DFT results

BaCaGaF7 (P2/c) by HSE06 => theoretical energy gap 8.53 eV
BaSr3Mg (C2/m, No. 12) by r²SCAN => theoretical energy gap 0.00 eV
Fr5IBr4 (Immm, No. 71) by HSE06 => theoretical energy gap 4.47 eV
Rb2K2PdO4 (C2/m, No. 12) by HSE06 => theoretical energy gap 1.40 eV
CsSc2Cl7 (P2_1/m, No. 11) by r2SCAN+rVV10 => theoretical energy gap 3.64 eV
AgPSe3F6 (C2/m, No. 12) by HSE06 => theoretical energy gap 2.86 eV
Tl2SeO3 (thallium(I) selenite) (C2/m, No. 12) by HSE06 => theoretical energy gap 3.07 eV
Hf2V3Cr (R-3m, No. 166) by r²SCAN => theoretical energy gap 0.00 eV
C14H16N2O2S (P-1, No. 2) by HSE06 => theoretical energy gap 3.77 eV
Se2S (C2) by r2SCAN+rVV10 => theoretical energy gap 1.45 eV
Cr2Ru3Rh4 (P-1, No. 2) by r²SCAN => theoretical energy gap 0.00 eV
V2WSe2S4 (P3m1, No. 156) by HSE06 => theoretical energy gap 0.00 eV
Rb4AsH (C2/c, No. 15) by HSE06 => theoretical energy gap 0.89 eV
RaY2Mn2O7 (I4/mmm) by HSE06 => theoretical energy gap 0.00 eV
ZrCu2P2 (Cmcm, No. 63) by HSE06 => theoretical energy gap 0.00 eV
Ac3CuGa2O9 (P-3m1, No. 164) by HSE06 => theoretical energy gap 1.96 eV